Formula, System, Method, Remark, Core-level C 1s binding-energy shift (relative to C bonded to O and 2 C in gaseous acetone) [eV], Initial-state part of the C 1s shift (relative to C bonded to O and 2 C in gaseous acetone) [eV], Final-state (screening) part of the C 1s shift (relative to C bonded to O and 2 C in gaseous acetone) [eV]
TMS-functionalized α-cristobalite SiO2(101) with 2.4 O-TMS and 2.4 OH per nm², "C atom (in C3H6O; bonded to O and 2 C, and to C of the surface) of reacted acetone (turned into C4H9O (with CH3 from the slab, on Si)), 0.61 nm⁻² coverage", r2SCAN ΔSCF on r2SCAN+rVV10 geometries, not checked against measurements; one of several forms of this termination; other products may be lower, -2.49, -0.99, -1.50